Calculated properties

PW6B95-D3(BJ)//ωB97X-D3(BJ) run on the gas-phase insertion Al(CH3)2Cl + GeH2 → Al(GeH2CH3)(CH3)Cl finished: molar reaction enthalpy ΔrH at T = 298 K = -159.2 kJ/mol
r2SCAN ΔSCF run on amorphous Ga-Zn-O with Ga:Zn = 5:1, Ga atom (with a share of the trapped electrons; neighbours O at 1.94, 1.96 and 1.98 Å; nearest metal Ga at 2.87 Å; 1.65 Å from the defect) at an O vacancy (charge 0; the missing O was bonded to 3 Ga; nearest metals Ga at 1.6 Å, Ga at 1.7 Å, Ga at 2.1 Å, Zn at 2.8 Å and Ga at 3.0 Å) (remark: not checked against measurements; a learned potential made the glass) finished: gallium 2p core-level binding energy minus its mean value in the film without defects = -0.78 eV
r2SCAN+rVV10 on rescaled rev-vdW-DF2 geometries run on diffusion of O toward the bulk at the Al/Ru-terminated RuAl(110) surface, the most weakly bound atom of an adsorbed layer of 5.3 O atoms/nm² (4 per cell), with the others left on the surface, from its most stable site on the surface to that up to 2.15 Å deep (remark: not checked against measurements; the slab may have a lower magnetic state) finished: effective barrier for the overall process, ZPE not included = 1.78 eV
HSE06 ΔSCF on r2SCAN+rVV10 geometries run on F-terminated monoclinic HfO2(001) (7.6 bridging F/nm²), O atom (bonded to C, and to Hf of the surface) of intact adsorbed acetic acid, coverage 0.95 per nm² (remark: not checked against measurements; one of several forms of this termination; the surface is metastable, as it has a lower form) finished: O 1s core-electron binding energy shift (ΔCEBE) relative to O bound to C in an isolated AcOH molecule = 0.24 eV
DFT-r2SCAN run on a-InGaZnO (In:Ga:Zn = 3:1:2), O atom (bonded to 1 Ga and 3 Zn; 3.91 Å from the defect) at an O vacancy (charge 0; the missing O was bonded to 3 In; nearest metals In at 1.9 Å, In at 1.9 Å, In at 2.3 Å, Zn at 3.5 Å and Zn at 3.5 Å) (remark: such values missed their lab check; a learned potential made the glass) finished: ¹⁷O NMR quadrupolar coupling parameter C_Q = -3.32 MHz, electric field gradient asymmetry parameter = 0.69
HSE06 on r2SCAN+rVV10 geometries run on Ga-Gd co-doped h-BN-like AlN (4.17% Ga, 4.17% Gd of cation sites), constrained to be planar, stress-free, one quasi-random Al44Ga2Gd2N48 cell (remark: not checked against measurements; 4f levels left out) finished: E_VBM − E_VBM(wurtzite), aligned at the anions = 1.13 eV, CBM relative to wurtzite CBM (aligned at the anions) = 0.17 eV
PBEsol on r2SCAN geometries run on trimolybdenum silicide (Mo3Si) (#223), vacancy-assisted Bi migration, on Mo's site, paired with a vacancy of Mo (remark: not checked against measurements; an upper bound; activation energies built on it missed their lab check) finished: Em along [010] = 3.71 eV, upper bound on the migration barrier for three-dimensional diffusion = 3.78 eV, peak energy of the highest impurity–vacancy exchange step, measured from the most strongly bound impurity–vacancy pair = 2.17 eV
DFT-HSE06 run on Si vacancy near the interface of a HfO2/SiO2 stack on Si(110), 2.7 Å into the Si from interface 4, the lower (110) face of Si against SiO2, at a site bonded to 4 Si (remark: one site in one model) finished: net spin magnetic moment in charge state -1 = 1 μB, shortest Si-Si distance across the vacancy in charge state -1 = 2.58 Å, maximum Hirshfeld spin moment on a single atom (Si), charge state -1 = 0.41 μB